low-density amorphous InGaZnO4 (5.53 g/cm³), In atom (bonded to 4 O; to 5 O without the defect; 3.48 Å from the defect) at interstitial H (charge +1; as a hydroxyl; nearest metals Zn at 2.6 Å, In at 2.7 Å, In at 2.8 Å, Ga at 3.2 Å and Ga at 3.2 Å) by LAK on r2SCAN geometries (remark: such values missed their lab check, which had only other elements; a learned potential made the glass; includes a lasting rearrangement of the glass) -> quadrupole coupling C_Q of ¹¹⁵In -273 MHz